DFT results

| Crystal | Case | Functional | Remark | Log10 of the zero-point-corrected reverse rate per second (at 125 °C) | Log10 of the zero-point-corrected reverse rate per second (at 400 °C) |
|---|---|---|---|---|---|
| Si dangling bond bonded to two O atoms and one Si atom near the interface between SiO₂ and Si(110) | 1.4 Å into the amorphous SiO2 from interface 1, total charge 0, reaction: Si-H + HCl → Si-Cl + H2 | HISS + transition-state theory with a kT/h prefactor | one path at one site in one model; the products have a lower arrangement; not checked against measurements | -8.8 | 0.3 |
| Si dangling bond (backed by two N and one O) near the interface of SiO2 on Si3N4 | 0.7 Å into the amorphous Si3N4 from interface 2, total charge +1, reaction: Si-H → bare Si + H on a nearby anion | r2SCAN + transition-state theory with a kT/h prefactor | one path at one site in one model; not checked against measurements | -15.3 | -3.6 |
| a Si dangling bond (backed by two Ge and one Si) near the interface of HfO2/SiO2 on Si0.75Ge0.25(001) strained to Si | 0.6 Å into the Si0.75Ge0.25 from interface 4, the lower (001) face of Si0.75Ge0.25 against SiO2, total charge -1, reaction: Si-H → bare Si + H in a nearby bond | HISS + transition-state theory with a kT/h prefactor | one path at one site in one model; the bonds that change differ from those named; the same calculation in HSE06 missed its lab check | 6.7 | 9.4 |
| a Si dangling bond (backed by three O) near the interface of SiO2 on Si0.75Ge0.25(001) strained to Si | 3.6 Å into the amorphous SiO2 from interface 2, total charge 0, reaction: Si• + H2O → Si-OH + H | HISS + transition-state theory with a kT/h prefactor | one path at one site in one model; the bonds that change differ from those named; the released atom ends up bonded, not free; not checked against measurements | -12.4 | -1.8 |
| O-vacancy defect near the interface between SiO₂ and Ge(001) | 0.5 Å into the amorphous SiO2 from interface 1, total charge 0, reaction: Si-Ge + H2 → Si-H + H-Ge | r2SCAN+rVV10 + transition-state theory with a kT/h prefactor | one path at one site in one model; an end point may not be fully relaxed; may include a change elsewhere in the stack; more than one step, with one saddle converged; not checked against measurements | -6.9 | 1.4 |
| V_O near the SiO₂/Si₀.₅Ge₀.₅(001) interface, Si₀.₅Ge₀.₅ strained to Si | 5.7 Å into the amorphous SiO2 from interface 1, total charge 0, reaction: Si-Si + a free H atom → Si• + H-Si, or a bridge of H | HISS + transition-state theory with a kT/h prefactor | one path at one site in one model; not checked against measurements | -11.1 | -1.1 |
| near-interface Ga dangling bond backed by three N, SiO₂ on the polar faces of Al₀.₂₅Ga₀.₇₅N | 0.6 Å into the Al0.25Ga0.75N from interface 1, the metal face, (0001), of Al0.25Ga0.75N against SiO2, total charge 0, reaction: among the atoms of Ga• + HCl, a step that breaks Ga-Cl, Ga-H, Ga-O and Cl-H and forms Al-Cl and O-H | HSE06 + transition-state theory with a kT/h prefactor | one path at one site in one model; a more direct path may be much lower; not checked against measurements | 1.5 | 6.4 |
| three-coordinated Si defect (2 × Si, 1 × O neighbors) near the interface of Si(001) with HfO₂ | 0.4 Å into the Si from interface 1, the upper (001) face of Si against HfO2, total charge 0, reaction: Si-H + NH3 → Si-NH2 + H2 | RPBE + transition-state theory with a kT/h prefactor | one path at one site in one model; the products have a lower arrangement; not checked against measurements | -4.9 | 2.6 |
| a Ge dangling bond (backed by three Ge) near the interface of Al2O3 on Ge(001) | 0.7 Å into the Ge from interface 1, the upper (001) face of Ge against Al2O3, total charge 0, reaction: Ge-H + H′2 → Ge-H′ + HH′ | RPBE + transition-state theory with a kT/h prefactor | one path at one site in one model; an end point may not be fully relaxed; more than one step, with one saddle converged; HSE06 and r2SCAN have different tops; not checked against measurements | 3.3 | 7.5 |
| Si dangling bond back-bonded to three C atoms near the SiO₂/4H-SiC(112̄0) interface | 0.8 Å into the 4H-SiC from interface 1, total charge 0, reaction: Si-H + H′2 → Si-H′ + HH′ | RPBE + transition-state theory with a kT/h prefactor | one path at one site in one model; an end point may not be fully relaxed; the path dips below its end; the products have a lower arrangement; the same calculation in HSE06 missed its lab check | -17.8 | -5.0 |
| a Si dangling bond (backed by two Si and one Ge) near the interface of HfO2/SiO2 on Si0.5Ge0.5(001) strained to Si | 0.5 Å into the Si0.5Ge0.5 from interface 1, the upper (001) face of Si0.5Ge0.5 against SiO2, total charge +1, reaction: Si-H → bare Si + H in a nearby bond | HSE06 + transition-state theory with a kT/h prefactor | one path at one site in one model; the products have a lower arrangement; a carrier stays in the bands, so the reacting atoms have another charge; this method missed its lab check | 5.7 | 8.9 |
| O vacancy near the GeO₂/Ge(001) interface (model 2) | 1.5 Å into the Ge from interface 1, total charge 0, reaction: Ge-Ge + H2O → Ge-OH + H-Ge | HSE06 + transition-state theory with a kT/h prefactor | one path at one site in one model; the products have a lower arrangement; not checked against measurements | 5.4 | 8.7 |
| an O vacancy near the interface of amorphous La2O3 on amorphous HfO2 | 0.5 Å into the amorphous La2O3 from interface 1, total charge +2, reaction: among the atoms of H in the O vacancy + H on a nearby anion, a step that breaks La-O, La-O, La-O, La-O, La-H, Hf-O, Hf-H and O-H and forms La-H, La-O, La-O, La-O, La-H, La-H, O-H, Hf-O and Hf-H | r2SCAN + transition-state theory with a kT/h prefactor | one path at one site in one model; a more direct path may be much lower; may include a change elsewhere in the stack; not checked against measurements | 1.5 | 6.4 |
| O vacancy near the interface between amorphous Al₂O₃ and monolayer WSe₂, Al₂O₃ on top | 1.7 Å into the amorphous Al2O3 from interface 1, total charge +2, reaction: H in the O vacancy + H on a nearby anion → the vacancy + H2 | HISS + transition-state theory with a kT/h prefactor | one path at one site in one model; the vacancy has moved by the end; may include a change elsewhere in the stack; a higher saddle may be missing; more than one step, with one saddle converged; not checked against measurements | -16.1 | -4.0 |
| As_2O≡Ga• near Al₂O₃ on cation-terminated In₀.₅Ga₀.₅As(001) | 0.5 Å into the In0.5Ga0.5As from interface 1, the upper cation-terminated (001) face of In0.5Ga0.5As against Al2O3, total charge 0, reaction: among the atoms of Ga• + NH3, a step that breaks N-H and forms Ga-H and Al-O | LC-ωPBE + transition-state theory with a kT/h prefactor | one path at one site in one model; a more direct path may be much lower; an end point may not be fully relaxed; the path dips below its end; the products have a lower arrangement; not checked against measurements | 7.6 | 10.0 |
| an O vacancy near the interface of amorphous HfO2 on monolayer WSe2 | 6.3 Å into the amorphous HfO2 from interface 1, total charge 0, reaction: among the atoms of the O vacancy + H2, a step that breaks Hf-O, Hf-O, Hf-O and Hf-H and forms Hf-H and Hf-O | HISS + transition-state theory with a kT/h prefactor | one path at one site in one model; a more direct path may be much lower; not checked against measurements | 8.7 | 10.7 |